Calculated properties

With DFT-LDA, we obtain for rhombohedral InSb2Te4 (space group R-3m, no. 166) a volume of 31 Å³/atom. With r2SCAN+D3(BJ)-ATM, we obtain for CaMg2Cu2 (space group I4/mmm) a volume of 20 Å³/atom. With DFT (PBEsol), we obtain for SrSn2Te3 (space group P-3m1) a volume of 33 Å³/atom. Calculations on La2Pd6B (space group R-3m) with DFT (PBEsol) yield a volume of 17 Å³/atom. Calculations on monoclinic CuRu4Ni3 (space group P2/m, no. 10) with DFT (PBEsol) yield a volume of 12 Å³/atom. With r2SCAN+D3(BJ), we obtain for Y4O2IBr3 (space group Cm) a volume of 27 Å³/atom. Calculations on monoclinic Cd4Sn3GeAs8 (space group C2, no. 5) with r2SCAN meta-GGA yield a volume of 28 Å³/atom. With r2SCAN meta-GGA, we obtain for ZrNbVN (space group P4mm) a volume of 14 Å³/atom. With DFT-LDA, we obtain for monoclinic Rb2CaZn2S4 (space group C2/m, no. 12) a volume of 23 Å³/atom. Calculations on cubic Ba2AuAs (space group Fm-3m, no. 225) with DFT (PBEsol) yield a volume of 30 Å³/atom. Calculations on Mo3RuCo2Si3 (space group P3m1) with r2SCAN meta-GGA yield a volume of 15 Å³/atom. Calculations on tetragonal Al2TeSe4 (space group I4/m, no. 87) with r2SCAN+D3(BJ) yield a volume of 26 Å³/atom. Calculations on HfNiGe (space group Pnma) with PET-OMat-S (machine-learned potential) yield a volume of 15 Å³/atom. With DFT (PBEsol), we obtain for rhombohedral Pb2Sn2S3Se (space group R-3m, no. 166) a volume of 25 Å³/atom. Calculations on BaSrRu2Ir2O12 (space group C2) with r2SCAN meta-GGA (remark: doubtful) yield a volume of 14 Å³/atom. With DFT (PBEsol), we obtain for triclinic MgCd2HgSeTe3 (space group P1, no. 1) (remark: doubtful: it relaxed to a cell whose proportions differ from the given one's by over 8%) a volume of 33 Å³/atom. Calculations on tetragonal RhCo2Ni2Al5 (space group P4/mmm, no. 123) with r2SCAN meta-GGA yield a volume of 12 Å³/atom. Calculations on ZrCuGe (space group Pnma) with DFT (PBEsol) yield a volume of 16 Å³/atom. Calculations on orthorhombic In2PSb (space group Ima2, no. 46) with r2SCAN meta-GGA yield a volume of 30 Å³/atom. Calculations on tetragonal In2SnS (space group I-42d, no. 122) with PET-OMat-S (machine-learned potential) yield a volume of 32 Å³/atom. Calculations on trigonal Nb4CoPtAl6 (space group P-3m1, no. 164) with MACE-MPA-0 (machine-learned potential) yield a volume of 16 Å³/atom. Calculations on monoclinic Ba6PtS5 (space group C2/m, no. 12) with r2SCAN meta-GGA yield a volume of 33 Å³/atom. With MACE-MPA-0 (machine-learned potential), we obtain for orthorhombic Ti12CO3N2 (space group Cmm2, no. 35) a volume of 12 Å³/atom. With HSE06+D3, we obtain for InAlS2Se (space group Cmc21) a volume of 24 Å³/atom.